- tetragonal Co₂PdSi₂ (P4/mbm, no. 127): AM05 (remark: doubtful: it includes the strain energy of another functional's geometry) heat of formation -0.67 eV/atom
- trigonal Mn₂GeI₆ (P3̄1m, no. 162): rev-vdW-DF2 heat of formation -0.66 eV/atom
- tetragonal Pb₂ZnSTe₂ (I4/mmm, no. 139), in the unit cell of Pb₂CdSTe₂: r²SCAN average nearest-neighbor distance 2.610 angstrom, ⟨dNN⟩ (Zn site, 6-fold coordination) 3.011 angstrom
- tetragonal La₂Fe₂O₃S₂ (I4/mmm, no. 139), +1.2% [110] uniaxial strain: PET-OMat-S (machine-learned potential) cell volume per atom 17.0 Å³ per atom
- tetragonal MnSb₂O₆ (P4₂/mnm, no. 136): PBEsol+DMFT (remark: not the ground state) largest long-lived d-shell local moment in the paramagnetic state 4.810 Bohr magnetons, maximum short-time (τ = 0) d-shell moment 4.829 Bohr magnetons
- monoclinic PbSn₂ZnSe₄ (P2/m, no. 10): GGA-PBEsol calculated E_gap 0.00 eV
- monoclinic C₂N₂Te₄ (P2₁/c, no. 14): r²SCAN+D3(BJ) (remark: doubtful: it includes the strain energy of another functional's geometry) heat of formation 0.48 eV/atom
- monoclinic CuTi₂Te₄ (C2/m, no. 12): HSE bulk elastic modulus 51 GPa
- trigonal Mo₂CrRuN₄ (P3m1, no. 156), P3m1-type order, 9% pairs of dissimilar atoms: r²SCAN+rVV10 cell volume per atom 9.6 Å³ per atom
- tetragonal LaCrCl₂F₄ (I4/mmm, no. 139), biaxially strained by +2% in the (001) plane: HSE12s calculated E_gap 4.71 eV
- rhombohedral CsCoS₂ (R3m, no. 160), in the unit cell of CsIrS₂: HSE calculated direct band gap 1.970 eV, directional harmonic mean hole mass ⟨1/mh*⟩⁻¹ 1.364 m₀
- monoclinic CoAg₃Au₂Sn₈ (Pm, no. 6): HSE electronic DOS in a window of about ±0.4 eV centered on the Fermi energy 0.353 states/eV per atom
- monoclinic Ga₂AlP₃ (Cm, no. 8), under 3 GPa: GFN1-xTB (tight binding) cell volume per atom 21.2 Å³ per atom
- monoclinic Ba₂BiSb₃Se₈ (Cm, no. 8): r²SCAN+D3(BJ) mass per unit volume 5.680 g cm⁻³, average nearest-neighbor distance 2.697 angstrom, lattice constant a 22.24 angstrom, b 5.697 angstrom, c lattice constant 6.847 angstrom, conventional unit-cell parameter β 93.66 degrees
- Hg2Sn2AsSb3 (P1): PBEsol+D3(BJ) electronic DOS in a window of about ±0.4 eV centered on the Fermi energy 0.121 states/eV per atom
- AgAlSe2 (Pna21): r²SCAN effective mass of electrons 0.16 m₀
- Sr3HfTiO7 (I4mm): revTPSS directional harmonic mean hole mass ⟨1/mh*⟩⁻¹ 1.383 m₀
- ScZr2NbC4 (P-1): PET-OMAD-S (machine-learned potential) heat of formation -0.79 eV/atom
- tetragonal Zr₅W₃ (P4/mmm, no. 123): GGA-PBEsol cell volume per atom 19.3 Å³ per atom
- tetragonal CrZn (P4/nmm, no. 129), in the unit cell of CrAl: GGA-PBEsol bulk elastic modulus 145 GPa
- trigonal ordered ZrSe₁.₆Te₀.₄ (P3m1, no. 156), biaxially strained by -2% in the (0001) plane: HSE calculated E_gap 0.00 eV
- ordered SnSe₀.₅Te₀.₅, sheet: GGA-PBEsol electron affinity 3.53 eV
- tetragonal Pb₂YFe₃O₈ (P4/mmm, no. 123), in the unit cell of Ba₂YFe₃O₈: PBEsol+DMFT largest long-lived d-shell local moment in the paramagnetic state 4.673 Bohr magnetons, maximum short-time (τ = 0) d-shell moment 4.703 Bohr magnetons
- monoclinic Cs₂In₃I₂Br₃ (C2/m, no. 12): GGA-PBEsol cell volume per atom 41.7 Å³ per atom